DFT results

| Compound | Case | Theory | Remark | Co 2p3/2 CLS relative to the substrate component [eV] | Initial-state contribution to the Co 2p3/2 core-level shift relative to the substrate peak [eV] | Core-hole screening contribution to the Co 2p3/2 BE shift relative to the substrate signal [eV] |
|---|---|---|---|---|---|---|
| clean Co(0001) | surface Co atom (bonded to 9 Co, and to B of the adsorbate; level with the adsorbate-free surface's top heavy atom) beside the adsorbed product of the step B2H6 → H* + B2H5* (B2H6 dissociates at its B-H bond), coverage 1.19 per nm² | r2SCAN ΔSCF on r2SCAN+rVV10 geometries | its lab check passed, but had no case like this; the product may have lower forms; about the mean of a spin-split line | -0.05 | -0.09 | 0.04 |